Relaxed structures from a DFT study of Sr on Al's site in InAl3As4 (P-43m)

They can include metastable forms and reference structures, such as a clean host or a free molecule. Learned potentials proposed many of the starting structures, and made any amorphous part.

A periodic cell (Al35As48In12Sr, charge -1), relaxed in r2SCAN:
96
Lattice="5.7807 11.5614 5.7807 5.7807 5.7807 -11.5614 -5.7807 11.5614 -5.7807" pbc="T T T"
Al 0.005 14.457 -14.449
As 4.241 13.097 -13.091
As 1.505 15.856 -13.071
In 0.009 11.571 -11.571
Al 2.878 14.46 -11.569
In 5.775 23.132 -11.564
In -0.035 17.321 -11.539
Al 2.968 20.257 -11.505
As 4.003 10.272 -10.28
As 1.461 13.133 -10.072
As 4.288 15.827 -10.068
As 1.513 18.846 -10.072
As -1.533 15.822 -10.03
As 4.33 21.623 -10.009
Al -2.861 11.557 -8.684
Al 2.806 11.608 -8.711
Al 5.782 14.431 -8.675
Al -0.003 14.481 -8.693
Al 2.89 17.328 -8.689
Al -0.001 20.223 -8.687
Al 5.784 20.216 -8.673
Al 2.891 23.117 -8.669
Al 8.665 23.109 -8.67
Sr 5.774 8.712 -8.645
As -1.44 13.062 -7.351
As 1.506 10.045 -7.286
As 4.264 13.045 -7.303
As 1.513 15.832 -7.295
As 7.281 15.82 -7.282
As 4.266 18.835 -7.306
As 10.049 18.843 -7.274
As 1.501 21.609 -7.291
As 7.235 21.613 -7.333
As 4.266 24.636 -7.291
As 3.988 7.073 -7.098
As 7.579 10.29 -7.061
In -0.003 5.787 -5.764
Al -2.877 8.66 -5.781
In 0.001 11.554 -5.793
Al -2.81 14.404 -5.833
Al 2.891 14.432 -5.792
Al 8.686 14.455 -5.769
In 0.007 17.333 -5.788
In 5.773 17.335 -5.783
Al 2.902 20.224 -5.794
Al 8.6 20.251 -5.833
Al 2.805 8.619 -5.718
In 5.806 11.601 -5.745
As -4.02 12.874 -4.458
As -1.441 10.002 -4.292
As 4.274 10.039 -4.302
As 1.513 13.053 -4.276
As -1.494 15.834 -4.284
As 4.268 15.818 -4.285
As 10.06 15.848 -4.269
As 1.527 18.832 -4.293
As 7.288 18.827 -4.281
As 4.293 21.609 -4.293
As 1.461 7.258 -4.191
As 7.288 13.106 -4.23
Al -0.001 2.88 -2.873
Al 2.878 5.755 -2.865
Al -0.008 8.652 -2.866
Al -2.814 11.491 -2.927
Al 2.878 11.518 -2.9
Al 0.001 14.438 -2.894
Al 5.732 14.421 -2.868
Al 2.893 17.322 -2.892
Al 8.579 17.252 -2.857
Al -2.791 17.401 -2.858
Al 5.791 20.217 -2.898
Al 0.065 20.255 -2.915
As 1.502 4.254 -1.474
As 4.274 7.282 -1.512
As 1.501 10.034 -1.492
As 4.231 13.035 -1.509
As -1.509 13.061 -1.511
As 1.498 15.83 -1.502
As 7.199 15.77 -1.48
As 4.273 18.838 -1.517
As -1.43 18.932 -1.515
As 1.55 21.606 -1.536
In -0.023 5.821 -0.036
Al 2.897 8.657 0.008
In 0.008 11.568 -0.003
In 5.781 11.565 -0.008
Al 2.881 14.442 0.008
Al 8.658 14.444 0.009
In 0.033 23.094 -0.027
As 1.52 7.267 1.514
As 4.293 10.049 1.501
As 1.519 13.05 1.521
As 7.285 13.057 1.515
As 4.274 15.824 1.509
As 1.512 18.847 1.509
Al 2.905 11.539 2.903

A periodic cell (Al35As48In12Sr, charge +1, atomic moments summing to 1.1 μB), relaxed in r2SCAN with forces of up to 0.11 eV/Å left:
96
Lattice="5.7807 11.5614 5.7807 5.7807 5.7807 -11.5614 -5.7807 11.5614 -5.7807" pbc="T T T"
As 1.5 15.859 -13.078
As 4.247 13.053 -13.047
Al 2.854 8.722 -11.567
In -0.002 11.572 -11.566
Al 2.895 14.455 -11.556
In 5.778 23.128 -11.559
In 5.742 11.55 -11.518
In 0.034 17.279 -11.451
Al 2.935 20.273 -11.534
As 4.18 10.084 -10.089
As 1.51 13.079 -10.072
As 4.288 15.83 -10.057
As 7.294 13.051 -10.044
As -1.537 15.782 -10.001
As 7.283 18.839 -10.041
As 1.53 18.863 -10.04
As 4.311 21.623 -10.021
As 7.288 24.632 -10.043
Al 2.882 11.564 -8.702
Al 0.057 14.449 -8.685
Al 5.782 14.429 -8.666
Al 2.908 17.328 -8.664
Al 8.662 17.323 -8.67
Al 5.779 20.218 -8.663
Al 2.886 23.111 -8.667
Al 8.658 23.109 -8.658
Al 5.777 26.006 -8.668
Sr 5.797 8.107 -8.613
As -1.436 13.048 -7.354
As 1.506 10.053 -7.294
As 4.269 13.05 -7.294
As 1.517 15.838 -7.282
As 7.275 15.83 -7.279
As 4.268 18.846 -7.287
As 10.025 18.869 -7.294
As 1.5 21.614 -7.279
As 7.248 21.614 -7.302
As 4.262 24.639 -7.29
As 7.427 10.129 -7.212
As 3.804 6.887 -6.864
Al -2.768 14.5 -5.891
In 0.025 11.566 -5.782
In 5.805 11.555 -5.804
Al 2.893 14.43 -5.788
Al 8.657 14.444 -5.778
In 0.01 17.342 -5.783
In 5.766 17.332 -5.782
Al 2.894 20.23 -5.783
Al 2.764 8.716 -5.659
As -3.836 12.699 -4.678
As -1.417 9.973 -4.301
As 4.286 10.063 -4.277
As 1.519 13.055 -4.265
As 7.284 13.066 -4.256
As -1.489 15.839 -4.273
As 4.264 15.818 -4.287
As 10.053 15.85 -4.262
As 1.524 18.837 -4.282
As 7.273 18.85 -4.279
As 4.288 21.612 -4.284
As 1.446 7.246 -4.199
Al 0.002 2.889 -2.889
Al 2.888 5.773 -2.858
Al 5.776 8.67 -2.883
Al -2.747 11.46 -2.884
Al 2.876 11.529 -2.878
Al 0.013 14.441 -2.893
Al 5.717 14.394 -2.9
Al 8.511 17.229 -2.904
Al 2.885 17.315 -2.894
Al -2.856 17.36 -2.868
Al 0.007 20.214 -2.92
Al 5.77 20.221 -2.879
Al 2.905 23.117 -2.91
Al -0.008 8.629 -2.819
As 1.486 4.282 -1.489
As 4.278 7.285 -1.504
As 1.504 10.03 -1.483
As 4.232 13.043 -1.495
As -1.5 13.071 -1.502
As 7.183 15.748 -1.476
As 1.497 15.834 -1.496
As 4.259 18.832 -1.513
As -1.48 18.881 -1.5
As 1.537 21.576 -1.545
Al 2.892 8.652 0.016
In 0.01 11.555 0.007
In 5.769 11.557 -0.003
Al 2.872 14.442 0.011
Al 8.654 14.427 0.006
In 5.745 17.337 0.016
Al 2.895 20.207 0.008
As 4.279 10.05 1.508
As 7.276 13.053 1.516
As 4.257 15.824 1.517
In 5.734 11.504 5.682

A periodic cell (Al35As48In12Sr, atomic moments summing to 0.5 μB), relaxed in r2SCAN:
96
Lattice="5.7807 11.5614 5.7807 5.7807 5.7807 -11.5614 -5.7807 11.5614 -5.7807" pbc="T T T"
Al 0.001 14.472 -14.453
As 1.495 15.872 -13.074
As 1.943 21.975 -12.667
Al 2.869 14.487 -11.57
In -0.043 17.374 -11.589
Al 3.005 20.185 -11.455
As 3.861 10.384 -10.435
As 1.432 13.161 -10.079
As 4.285 15.829 -10.059
As -1.532 15.87 -10.062
As 1.504 18.83 -10.051
As 7.292 13.04 -10.042
As 4.332 21.634 -9.998
Al -2.87 11.574 -8.682
Al 2.754 11.639 -8.694
Al 5.782 14.44 -8.671
Al -0.032 14.518 -8.683
Al 2.89 17.322 -8.671
Al 0.008 20.226 -8.669
Al 5.783 20.204 -8.673
Al 2.895 23.124 -8.651
Sr 5.774 9.213 -8.641
As 1.497 10.051 -7.285
As 4.263 13.043 -7.307
As -1.478 13.091 -7.331
As 1.509 15.835 -7.277
As 7.279 15.827 -7.285
As 4.266 18.836 -7.297
As 1.502 21.619 -7.283
As 7.231 21.628 -7.346
As 4.264 24.657 -7.29
As 4.134 7.231 -7.246
Al 8.56 20.188 -5.881
Al 2.874 2.901 -5.772
In -0.011 5.803 -5.767
Al 2.842 8.616 -5.76
Al -2.88 8.682 -5.792
In -5.742 11.596 -5.76
In -0.005 11.579 -5.802
Al -2.857 14.403 -5.792
Al 2.883 14.433 -5.777
Al 8.691 14.486 -5.769
In 5.769 17.335 -5.781
In 0.012 17.35 -5.778
Al 2.903 20.233 -5.79
In 5.776 23.141 -5.798
In 5.763 11.638 -5.68
As 4.266 10.028 -4.284
As -1.477 10.053 -4.298
As -4.161 13.029 -4.307
As 1.506 13.055 -4.269
As -1.489 15.832 -4.282
As 4.264 15.826 -4.282
As 10.066 15.872 -4.27
As 7.273 18.835 -4.277
As 1.529 18.852 -4.281
As 4.283 21.626 -4.293
As 1.47 7.288 -4.223
As 7.309 13.131 -4.219
Al 2.869 5.774 -2.878
Al -0.008 8.695 -2.893
Al -2.864 11.543 -2.924
Al 2.886 11.537 -2.89
Al 0.01 14.452 -2.881
Al 5.745 14.461 -2.858
Al 2.892 17.335 -2.89
Al 8.627 17.312 -2.862
Al -2.747 17.426 -2.883
Al 5.777 20.236 -2.903
Al 0.068 20.284 -2.909
As -1.551 7.347 -1.553
As 1.505 4.252 -1.49
As 4.274 7.28 -1.511
As 1.509 10.043 -1.492
As -1.496 13.057 -1.511
As 4.246 13.057 -1.506
As 1.506 15.84 -1.497
As 7.238 15.822 -1.485
As -1.422 18.947 -1.498
As 4.272 18.853 -1.519
As 1.531 21.651 -1.508
In -0.001 5.854 -0.098
Al 2.899 8.654 0.003
In 0.01 11.559 0.002
In 5.779 11.573 -0.003
Al 2.884 14.448 0.01
In 0.01 17.359 0.007
As 4.286 10.049 1.494
As 1.517 13.05 1.513
As 7.282 13.071 1.512
As 4.273 15.838 1.503
As 1.512 18.873 1.503
Al 2.899 11.536 2.889
Al 5.77 14.45 2.893
Al 2.878 17.34 2.871
As 4.271 13.052 4.268

A periodic cell (Al17As24In6Sr, atomic moments summing to 0.5 μB), relaxed in r2SCAN:
48
Lattice="-5.7807 -5.7807 5.7807 -5.7807 5.7807 5.7807 -5.7807 0 -11.5614" pbc="T T T"
As -7.799 1.026 -6.821
In -11.54 -5.76 -5.787
Al -8.642 -2.933 -5.774
In -5.708 -0.091 -5.698
Al -8.83 2.934 -5.682
As -9.94 -4.354 -4.339
As -7.298 -1.526 -4.219
As -10.139 1.499 -4.198
Al -2.897 0.012 -2.892
Al -8.594 0.095 -2.864
Al -11.607 2.924 -2.858
Al -5.776 -2.873 -2.836
Sr -11.777 -3.006 -2.522
As -7.289 -4.271 -1.5
As -4.281 -1.469 -1.489
As -13.07 1.506 -1.527
As -7.22 1.599 -1.508
As -10.031 4.293 -1.541
As -9.81 -1.296 -1.356
Al -8.589 -2.827 0.034
In -5.802 0.021 0.001
In -11.517 0.07 0.004
Al -8.661 2.926 -0.004
As -13.023 -1.526 1.44
As -10.022 -4.244 1.48
As -1.513 -1.469 1.51
As -4.288 1.526 1.503
As -10.055 1.581 1.53
As -7.282 4.311 1.497
As -7.264 -1.457 1.568
Al -11.53 -2.858 2.845
Al -14.387 -0.011 2.83
Al -5.846 -2.893 2.934
Al -3.063 -0.124 2.86
Al -8.673 0.061 2.894
Al -5.801 2.907 2.875
As -10.08 -1.46 4.215
As -7.331 -4.278 4.303
As -4.356 -1.587 4.346
As -7.292 1.563 4.278
Al -8.741 -2.84 5.734
In -11.546 0.02 5.775
In -5.828 0.017 5.782
Al -8.683 2.926 5.793
As -7.491 -1.365 7.158
As -10.12 1.588 7.289
Al -8.741 0.074 8.622
As -10.072 -1.496 10.02

A periodic cell (Al17As24In6Sr, net moment 1 μB), relaxed in HSE06 with forces of up to 0.13 eV/Å left:
48
Lattice="-5.7807 -5.7807 5.7807 -5.7807 5.7807 5.7807 -5.7807 0 -11.5614" pbc="T T T"
Al -8.694 -0.059 -8.625
As -7.37 1.42 -7.266
As -10.035 -1.605 -7.24
Al -8.624 -3.014 -5.757
In -5.812 -0.032 -5.82
Al -8.724 2.763 -5.794
In -11.524 5.757 -5.74
As -9.989 -4.342 -4.28
As -7.263 -1.556 -4.27
As -13.066 4.259 -4.254
As -10.093 1.432 -4.226
Sr -11.581 -2.308 -2.882
Al -8.533 0.042 -2.888
Al -2.89 -0.038 -2.891
Al -11.566 2.864 -2.889
Al -5.785 -2.891 -2.842
As -7.289 -4.32 -1.515
As -4.271 -1.517 -1.483
As -13.034 1.43 -1.548
As -7.206 1.556 -1.503
As -10.055 4.256 -1.529
As -9.619 -1.21 -1.112
In -5.789 -0.025 0.014
Al -8.673 2.89 -0.029
Al -8.545 -2.974 0.117
In -11.572 0.022 0.099
As -10.052 -4.341 1.487
As -13.092 -1.597 1.457
As -4.277 1.46 1.518
As -10.05 1.557 1.537
As -7.289 4.265 1.481
As -7.241 -1.497 1.596
Al -11.538 -2.9 2.813
Al -14.436 -0.052 2.842
Al -5.779 2.893 2.843
Al -8.671 0.024 2.888
Al -5.809 -2.902 2.964
As -10.099 -1.5 4.179
As -7.293 1.555 4.246
As -7.291 -4.341 4.294
As -4.296 4.224 4.274
Al -8.801 -2.977 5.663
In -5.76 0.022 5.68
In -11.551 -0.027 5.758
Al -8.669 2.892 5.81
As -7.733 -1.196 6.876
As -10.139 1.555 7.281
Al -8.812 0.047 8.668

A periodic cell (Al17As24In6Sr, net moment 1 μB), relaxed in HSE06:
48
Lattice="-5.7807 -5.7807 5.7807 -5.7807 5.7807 5.7807 -5.7807 0 -11.5614" pbc="T T T"
As -7.468 1.337 -7.214
Al -8.652 -2.977 -5.8
In -5.83 -0.053 -5.813
Al -8.764 2.796 -5.81
As -9.95 -4.411 -4.37
As -7.288 -1.558 -4.267
As -10.121 1.46 -4.259
Al -8.528 0.117 -2.953
Al -5.791 -2.886 -2.851
Al -2.899 -0.028 -2.906
Al -11.58 2.877 -2.903
Sr -11.395 -2.561 -2.619
As -13.075 1.467 -1.577
As -7.293 -4.317 -1.529
As -4.283 -1.511 -1.502
As -7.2 1.579 -1.512
As -10.065 4.264 -1.542
As -9.513 -1.02 -1.006
In -5.775 -0.004 0
Al -8.675 2.912 -0.037
Al -8.528 -2.965 0.114
In -11.642 0.088 0.087
As -13.076 -1.606 1.437
As -10.064 -4.327 1.464
As -1.526 -1.518 1.511
As -4.287 1.484 1.501
As -10.049 1.56 1.522
As -7.293 4.269 1.48
As -7.238 -1.478 1.577
Al -11.511 -2.875 2.817
Al -14.424 -0.068 2.822
Al -5.811 -2.923 2.947
Al -2.973 -0.081 2.904
Al -8.673 0.031 2.894
Al -5.789 2.887 2.855
As -10.078 -1.493 4.205
As -4.303 4.253 4.244
As -7.33 -4.313 4.278
As -4.314 -1.584 4.314
As -7.294 1.544 4.251
Al -8.752 -2.905 5.718
In -5.841 -0.02 5.736
In -11.557 -0.024 5.76
Al -8.68 2.887 5.789
In -5.793 5.749 5.769
As -7.518 -1.401 7.108
As -10.132 1.547 7.267
Al -8.769 0.011 8.597

A periodic cell (Al17As24In6Sr, charge +1, net moment 2 μB), relaxed in HSE06:
48
Lattice="-5.7807 -5.7807 5.7807 -5.7807 5.7807 5.7807 -5.7807 0 -11.5614" pbc="T T T"
As -7.285 -1.495 -10.019
As -7.736 1.068 -6.84
Al -8.52 -2.85 -5.876
In -5.672 -0.085 -5.664
Al -8.789 2.929 -5.662
As -9.58 -4.696 -4.688
As -7.268 -1.541 -4.214
As -10.096 1.455 -4.21
Sr -11.554 -3.448 -2.873
Al -2.87 -0.032 -2.885
Al -11.546 2.898 -2.882
Al -8.608 0.033 -2.836
As -7.244 -4.284 -1.482
As -9.899 -1.484 -1.483
As -4.259 -1.511 -1.493
As -12.993 1.458 -1.548
As -7.223 1.544 -1.499
As -10.019 4.28 -1.528
Al -8.586 -2.841 0.02
In -11.455 -0.023 -0.042
In -5.78 -0.021 -0.001
Al -8.636 2.891 0.007
As -12.949 -1.576 1.446
As -9.972 -4.268 1.501
As -10.027 1.514 1.502
As -4.277 1.498 1.498
As -7.258 4.271 1.506
As -7.245 -1.497 1.56
Al -11.494 -2.927 2.877
Al -5.812 -2.93 2.916
Al -14.25 -0.117 2.919
Al -3.057 -0.119 2.877
Al -8.652 0.015 2.896
Al -11.511 2.853 2.917
Al -5.793 2.853 2.88
As -10.053 -1.501 4.233
As -4.251 4.236 4.231
As -7.333 -4.269 4.293
As -4.357 -1.58 4.349
As -7.278 1.513 4.292
In -5.844 5.7 5.68
Al -8.713 -2.841 5.777
In -11.517 -0.023 5.791
In -5.846 -0.021 5.833
Al -8.665 2.89 5.791
As -7.4 -1.481 7.276
As -10.077 1.541 7.296
Al -8.693 0.032 8.632

A periodic cell (Al17As24In6Sr, charge +2, net moment 3 μB), relaxed in HSE06:
48
Lattice="-5.7807 -5.7807 5.7807 -5.7807 5.7807 5.7807 -5.7807 0 -11.5614" pbc="T T T"
As -7.665 1.054 -6.9
In -5.619 -0.09 -5.755
In -11.494 -5.74 -5.728
Al -8.683 -2.96 -5.733
Al -8.817 2.867 -5.677
As -7.265 -1.528 -4.293
As -10.052 -4.238 -4.188
As -10.139 1.458 -4.186
Al -2.857 -0.042 -2.905
Al -8.518 0.088 -2.937
Al -11.614 2.894 -2.856
Sr -12.003 -2.575 -2.584
As -10.008 4.235 -1.565
As -7.253 -4.304 -1.547
As -4.243 -1.52 -1.522
As -13.091 1.481 -1.507
As -7.177 1.543 -1.511
As -9.675 -1.235 -1.234
In -5.726 -0.019 -0.02
In -11.592 0.055 0.048
Al -8.627 2.884 -0.044
Al -8.515 -2.958 0.061
As -9.998 -4.285 1.497
As -13.068 -1.547 1.451
As -7.231 -1.47 1.522
As -10.016 1.533 1.489
As -4.246 1.495 1.518
As -7.262 4.265 1.467
Al -11.532 -2.887 2.815
Al -2.988 -0.164 2.842
Al -14.436 0 2.839
Al -5.848 -2.916 2.905
Al -8.654 0.004 2.863
Al -11.533 2.887 2.9
Al -5.772 2.9 2.854
As -10.084 -1.49 4.181
As -7.283 1.527 4.235
As -7.275 -4.337 4.283
As -4.311 -1.63 4.295
As -4.269 4.258 4.271
Al -8.778 -2.964 5.637
In -11.547 -0.024 5.743
In -5.705 0.035 5.682
Al -8.65 2.891 5.77
As -7.715 -1.124 6.859
As -10.132 1.569 7.237
As -7.256 4.266 7.258
Al -8.822 0.116 8.682

A periodic cell (Al17As24In6Sr, net moment 1 μB), relaxed in DD-RSH-CAM with forces of up to 0.12 eV/Å left:
48
Lattice="-5.7807 -5.7807 5.7807 -5.7807 5.7807 5.7807 -5.7807 0 -11.5614" pbc="T T T"
Al -8.695 -0.06 -8.625
As -7.368 1.426 -7.274
As -10.032 -1.608 -7.239
Al -8.622 -3.016 -5.756
In -5.812 -0.029 -5.823
Al -8.725 2.761 -5.796
In -11.524 5.76 -5.737
As -9.99 -4.336 -4.273
As -7.262 -1.556 -4.272
As -13.067 4.26 -4.253
As -10.093 1.432 -4.224
Sr -11.58 -2.297 -2.881
Al -8.532 0.042 -2.889
Al -2.89 -0.04 -2.891
Al -11.566 2.864 -2.889
Al -5.785 -2.891 -2.842
As -7.289 -4.321 -1.516
As -4.27 -1.518 -1.484
As -13.035 1.43 -1.55
As -7.207 1.557 -1.504
As -10.055 4.255 -1.53
As -9.612 -1.209 -1.107
In -5.79 -0.026 0.014
Al -8.673 2.89 -0.03
Al -8.543 -2.977 0.119
In -11.575 0.021 0.098
As -10.052 -4.342 1.487
As -13.096 -1.6 1.456
As -4.277 1.46 1.519
As -10.05 1.558 1.535
As -7.29 4.265 1.48
As -7.243 -1.497 1.598
Al -11.539 -2.9 2.811
Al -14.436 -0.053 2.843
Al -5.779 2.893 2.844
Al -8.671 0.025 2.889
Al -5.809 -2.901 2.966
As -10.098 -1.502 4.176
As -7.293 1.556 4.247
As -7.292 -4.342 4.294
As -4.296 4.224 4.275
Al -8.803 -2.979 5.662
In -5.758 0.02 5.681
In -11.549 -0.028 5.758
Al -8.669 2.892 5.811
As -7.737 -1.197 6.875
As -10.139 1.557 7.283
Al -8.814 0.046 8.668

A periodic cell (Al17As24In6Sr, net moment 1 μB), relaxed in DD-RSH-CAM:
48
Lattice="-5.7807 -5.7807 5.7807 -5.7807 5.7807 5.7807 -5.7807 0 -11.5614" pbc="T T T"
As -10.093 -1.586 -7.246
As -7.468 1.342 -7.221
Al -8.65 -2.977 -5.801
In -5.83 -0.051 -5.815
Al -8.765 2.795 -5.812
As -9.95 -4.408 -4.365
As -7.288 -1.558 -4.267
As -10.12 1.46 -4.259
Al -8.529 0.116 -2.952
Al -5.791 -2.887 -2.851
Al -2.9 -0.029 -2.907
Al -11.58 2.877 -2.902
Sr -11.389 -2.55 -2.611
As -13.075 1.466 -1.579
As -7.294 -4.318 -1.53
As -4.282 -1.512 -1.502
As -7.2 1.581 -1.514
As -10.064 4.264 -1.543
As -9.507 -1.016 -1.002
In -5.779 -0.005 -0.001
Al -8.675 2.912 -0.038
Al -8.529 -2.965 0.113
In -11.644 0.085 0.084
As -13.078 -1.609 1.436
As -10.064 -4.328 1.463
As -1.526 -1.518 1.511
As -4.287 1.483 1.501
As -10.049 1.56 1.52
As -7.294 4.269 1.48
As -7.239 -1.48 1.579
Al -11.51 -2.874 2.816
Al -14.423 -0.07 2.822
Al -5.811 -2.923 2.948
Al -2.974 -0.083 2.904
Al -8.672 0.032 2.894
Al -5.788 2.887 2.854
As -10.076 -1.493 4.202
As -4.304 4.254 4.245
As -7.331 -4.313 4.277
As -7.293 1.544 4.252
Al -8.754 -2.907 5.717
In -5.839 -0.021 5.739
In -11.556 -0.024 5.759
Al -8.68 2.888 5.789
In -5.794 5.751 5.771
As -7.519 -1.406 7.111
As -10.131 1.548 7.267
Al -8.77 0.011 8.597

A periodic cell (Al17As24In6Sr, charge +1, net moment 2 μB), relaxed in DD-RSH-CAM:
48
Lattice="-5.7807 -5.7807 5.7807 -5.7807 5.7807 5.7807 -5.7807 0 -11.5614" pbc="T T T"
As -7.286 -1.495 -10.018
As -7.741 1.068 -6.839
Al -8.52 -2.849 -5.876
In -5.672 -0.082 -5.668
Al -8.788 2.93 -5.663
As -9.577 -4.696 -4.688
As -7.269 -1.54 -4.214
As -10.095 1.457 -4.208
Sr -11.553 -3.458 -2.871
Al -2.87 -0.032 -2.885
Al -11.546 2.9 -2.882
Al -8.607 0.035 -2.837
As -7.245 -4.283 -1.483
As -9.898 -1.487 -1.488
As -4.258 -1.512 -1.494
As -12.994 1.459 -1.55
As -7.224 1.546 -1.499
As -10.018 4.281 -1.529
Al -8.586 -2.841 0.019
In -11.457 -0.024 -0.044
In -5.78 -0.021 -0.001
Al -8.637 2.892 0.006
As -12.949 -1.578 1.447
As -9.969 -4.267 1.5
As -10.027 1.513 1.501
As -4.276 1.499 1.498
As -7.259 4.271 1.507
As -7.246 -1.497 1.561
Al -11.493 -2.928 2.876
Al -5.812 -2.93 2.917
Al -14.25 -0.117 2.919
Al -3.057 -0.119 2.877
Al -8.652 0.015 2.896
Al -11.512 2.854 2.917
Al -5.792 2.854 2.881
As -10.052 -1.502 4.232
As -4.25 4.236 4.23
As -7.335 -4.268 4.294
As -4.357 -1.582 4.348
As -7.278 1.512 4.293
In -5.845 5.703 5.683
Al -8.713 -2.841 5.777
In -11.516 -0.023 5.791
In -5.843 -0.023 5.835
Al -8.664 2.891 5.791
As -7.4 -1.484 7.282
As -10.077 1.543 7.296
Al -8.694 0.034 8.633

A periodic cell (Al17As24In6Sr, charge +3), relaxed in DD-RSH-CAM with forces of up to 0.12 eV/Å left:
48
Lattice="-5.7807 -5.7807 5.7807 -5.7807 5.7807 5.7807 -5.7807 0 -11.5614" pbc="T T T"
As -7.239 -1.486 -9.999
As -10.087 -1.646 -7.24
As -7.69 0.987 -6.708
In -11.449 0.086 -5.884
Al -8.615 -2.882 -5.665
In -5.523 -0.072 -5.717
In -11.554 -5.655 -5.642
Al -8.817 2.876 -5.582
As -7.147 -1.536 -4.27
As -10.135 1.442 -4.122
As -9.998 -3.944 -3.883
Al -5.795 2.847 -2.957
Sr -12.798 -2.839 -2.861
Al -8.559 -0.059 -2.94
Al -2.829 -0.02 -2.899
Al -11.585 2.906 -2.792
As -9.928 -1.822 -1.813
As -4.205 -1.528 -1.55
As -9.944 4.25 -1.562
As -7.227 1.455 -1.525
As -15.804 -1.437 -1.419
As -13.065 1.49 -1.441
Al -8.551 -2.948 -0.064
In -11.521 -0.159 -0.132
In -5.666 0.002 -0.025
Al -8.59 2.861 -0.045
As -7.263 -1.457 1.428
As -10.007 1.415 1.362
As -9.943 -4.224 1.516
As -13.061 -1.503 1.479
As -7.24 4.268 1.482
As -4.184 1.549 1.566
Al -8.634 0.007 2.821
Al -5.876 -2.861 2.861
Al -2.981 -0.143 2.939
Al -14.354 0.06 2.933
Al -11.457 2.808 2.853
Al -5.746 2.959 2.903
As -10.092 -1.491 4.131
As -7.278 1.555 4.211
As -7.261 -4.264 4.303
As -12.91 1.465 4.288
Al -8.789 -2.882 5.625
In -11.458 -0.041 5.795
Al -8.608 2.934 5.766
As -7.794 -0.923 6.762
As -10.098 1.642 7.263
Al -8.812 0.213 8.717

A periodic cell (Al17As24In6Sr, charge +2, net moment 3 μB), relaxed in DD-RSH-CAM:
48
Lattice="-5.7807 -5.7807 5.7807 -5.7807 5.7807 5.7807 -5.7807 0 -11.5614" pbc="T T T"
As -10.046 4.257 -7.292
As -7.673 1.047 -6.89
In -5.607 -0.086 -5.763
In -11.484 -5.732 -5.72
Al -8.687 -2.961 -5.727
Al -8.821 2.865 -5.674
As -7.264 -1.526 -4.298
As -13.035 4.265 -4.305
As -10.064 -4.214 -4.164
As -10.141 1.461 -4.177
Al -2.856 -0.041 -2.905
Al -8.517 0.088 -2.94
Al -11.62 2.894 -2.851
Sr -12.046 -2.561 -2.568
As -7.251 -4.304 -1.551
As -10 4.228 -1.573
As -4.238 -1.526 -1.526
As -13.096 1.48 -1.503
As -7.176 1.542 -1.514
As -9.678 -1.254 -1.256
In -11.582 0.049 0.043
In -5.721 -0.02 -0.02
Al -8.624 2.882 -0.046
Al -8.514 -2.959 0.056
As -13.072 -1.546 1.45
As -9.993 -4.281 1.501
As -7.235 -1.469 1.52
As -10.012 1.535 1.49
As -4.24 1.499 1.525
As -7.263 4.263 1.468
Al -11.535 -2.886 2.811
Al -2.984 -0.164 2.842
Al -14.439 0.006 2.836
Al -5.856 -2.916 2.905
Al -8.653 0.005 2.863
Al -11.533 2.888 2.895
Al -5.773 2.901 2.856
As -10.08 -1.496 4.175
As -7.282 1.525 4.237
As -7.275 -4.34 4.284
As -4.306 -1.64 4.288
Al -8.777 -2.967 5.638
In -11.54 -0.027 5.741
In -5.692 0.028 5.683
Al -8.648 2.889 5.771
As -7.72 -1.118 6.851
As -10.134 1.576 7.239
Al -8.823 0.119 8.68

A periodic cell (Al17As24In6Sr, atomic moments summing to 0.5 μB), relaxed in HSE06 with forces of up to 0.13 eV/Å left:
48
Lattice="-5.7807 -5.7807 5.7807 -5.7807 5.7807 5.7807 -5.7807 0 -11.5614" pbc="T T T"
Al -8.694 -0.059 -8.625
As -7.371 1.418 -7.264
As -10.035 -1.604 -7.241
Al -8.623 -3.013 -5.758
In -5.811 -0.032 -5.819
Al -8.723 2.764 -5.793
In -11.525 5.757 -5.74
As -9.987 -4.343 -4.283
As -7.263 -1.556 -4.27
As -13.066 4.26 -4.254
As -10.092 1.433 -4.225
Sr -11.58 -2.315 -2.882
Al -8.533 0.042 -2.887
Al -2.891 -0.038 -2.891
Al -11.566 2.864 -2.888
Al -5.785 -2.89 -2.842
As -7.289 -4.319 -1.514
As -4.271 -1.517 -1.483
As -13.034 1.431 -1.548
As -7.206 1.556 -1.504
As -10.055 4.256 -1.529
As -9.621 -1.211 -1.113
In -5.79 -0.025 0.014
Al -8.673 2.89 -0.029
Al -8.546 -2.972 0.116
In -11.571 0.023 0.098
As -10.051 -4.341 1.487
As -13.091 -1.596 1.458
As -4.278 1.46 1.517
As -10.05 1.557 1.537
As -7.289 4.265 1.481
As -7.241 -1.498 1.596
Al -11.538 -2.9 2.813
Al -14.436 -0.051 2.843
Al -5.779 2.892 2.844
Al -8.671 0.023 2.888
Al -5.809 -2.902 2.964
As -10.1 -1.5 4.179
As -7.294 1.554 4.246
As -7.292 -4.341 4.294
As -4.296 4.224 4.274
Al -8.801 -2.976 5.664
In -5.759 0.023 5.681
In -11.552 -0.027 5.758
Al -8.669 2.892 5.81
As -7.732 -1.195 6.876
As -10.139 1.555 7.28
Al -8.813 0.047 8.668
